## Y-Ni-Cu compound YNi2Cu4 [I4/mmm, No. 139]
HISS results
theoretical E_gap: 0.00 eV

## magnesium lead sulfide (MgPb2S3) [Immm, No. 71]
r2SCAN results
effective mass of electrons: 0.27 m₀

## titanium zinc oxide (Ti3ZnO) [P63/mmc, No. 194]
r2SCAN results
formation enthalpy: -1.22 eV atom⁻¹

## Li2Be2PSb [P4mm, No. 99]
r2SCAN results
theoretical E_gap: 0.95 eV

## dehydroxylated pyrophyllite (Al2Si4O11), ε_biax = +1.5% in the (001) plane
HSE06+D3(BJ) results
lowest zone-center optical phonon frequency (negative if imaginary): 93.02 cm-1

## niobium boride (Nb3B4) [Immm, No. 71], ε_biax = -0.8% in the (100) plane
r2SCAN+SOC results
N(E) within ~0.2 eV of EF: 0.275 states/eV per atom
energy relative to the unstrained structure: 2.647 meV per atom
average in-plane stress (σxx + σyy)/2 (tensile > 0): -5.168 GPa

## Al4NPBi2 [Pm, No. 6]
HSE06 results
theoretical E_gap: 0.00 eV

## cadmium mercury zinc telluride (CdHg4Zn3Te8) [R3m, No. 160]
LDA results
theoretical E_gap: 0.00 eV

## SrTaNO2 [P4mm, No. 99]
PBEsol results
remark: doubtful
ε∞ (isotropic average): 6.085
static refractive index n(0) averaged over directions: 2.467

## Ti-Os-Co-Ga compound TiOsCoGa [F-43m, No. 216], at the lattice parameters of TiFeCoGa
PBEsol results
remark: without LO-TO splitting
maximum zone-center phonon frequency (no LO-TO splitting): 313 cm-1

## AlB2-type BaGa2
PBEsol results
average volume per atom: 27.7 Å³ per atom

## Ge2BiGaTe5 [Cm]
MACE-MPA-0 (machine-learned potential) results
lowest zone-center optical phonon frequency (negative if imaginary): -95.28 cm-1